Calculated properties

MoWO6 (Pm, no. 6), under uniaxial strain of -1.2% in the [010] direction / rev-vdW-DF2 / calculated direct band gap: 2.493 eV
Li2NaF3 (I4/mmm, no. 139), ε = +2% along [001], all other strain components zero / DFT (PBE) / calculated direct band gap: 7.188 eV
SnPtSe (P213, no. 198) / HSE06 hybrid DFT / calculated direct band gap: 1.032 eV
Mo3WSe8 (Pmm2, no. 25) / GW (G0W0 from PBEsol) / calculated direct band gap: 1.609 eV